Simulation summary

We ran r²SCAN+rVV10 on a short-circuited Hf(0001)/Hf0.5Zr0.5O2(001)/Hf(0001) capacitor with a polar Pca2_1 film (8 cation planes thick, ordered alloy, hcp Hf strained to fit the film, abrupt single-domain model, polarization counted from cubic fluorite, at the interface that the polarization points away from) (remark: not checked against measurements; the electrode is strained by up to 5.1%) and found that its interfacial Zr–Hf contact density (Zr in the film, Hf in the electrode) is 13.9 per nm², its length of the shortest contact between zirconium in the film and hafnium in the electrode is 3.08 Å and its ⟨d⟩ of Zr(film)–Hf(electrode) contacts is 3.57 Å.